DFT results

Crystal, Space group, System, Method, Remark, Electronic DOS in a window of about ±0.4 eV centered on the Fermi energy [states/eV per atom]
trigonal IrAl6Si2, "P31m, #157", "Ag atom occupying an Ir lattice site (Ag(Ir)), 1 out of 6", DFT-LDA, doubtful, 0.282
tetragonal SrGa2Al6, "P4/mmm, #123", "neutral Ga vacancy defect (Vac(Ga)), supercell of 36 atoms", rMS-RPBEl, doubtful, 0.394
tetragonal V4Pt5Pd, "P4/mmm, #123", "Ir atom occupying a Pt lattice site (Ir(Pt)) (site 3 of 3), Ir doping level: 20%", HSE12s, -, 0.560
rhombohedral La2PtSe, "R-3m, #166", -, DFT-LDA, -, 0.731